* AgInSSe in Cc: DFT-PBE (remark: doubtful: it includes the strain energy of another functional's geometry) formation energy -0.42 eV per atom
* potassium vanadium arsenide KVAs in P4/nmm: DFT-PBEsol formation energy -0.35 eV per atom
* indium copper bromide InCuBr3 in P21/c: DFT-PBE (remark: doubtful: it includes the strain energy of another functional's geometry) formation energy -0.52 eV per atom
* ruthenium cobalt platinum silicide RuCo2PtSi8 in P2/m: revTPSS (remark: doubtful: it includes the strain energy of another functional's geometry) formation energy -0.46 eV per atom
* GaIn3As3Sb in Pmm2: DFT-PBEsol formation energy -0.15 eV per atom
* Zn2CdTe3 in Cmc21: MACE-MPA-0 (machine-learned potential) formation energy -0.49 eV per atom
* Au4PF in P-43m: PET-MAD-S 1.6 (machine-learned potential) formation energy -0.09 eV per atom
* hafnium titanium vanadium nitride HfTiV2N4 in P2/m: MACE-MPA-0 (machine-learned potential) formation energy -1.38 eV per atom
* Al3PAs2 in P3m1: DFT-PBE formation energy -0.53 eV per atom
* praseodymium iron cobalt boride PrFeCo3B in P6/mmm: DFT-PBE formation energy -0.22 eV per atom
* yttrium niobate in P-4m2: SevenNet-0 (machine-learned potential) formation energy -2.90 eV per atom
* GeTaCSn in P3m1: PET-OMat-S (machine-learned potential) formation energy 0.33 eV per atom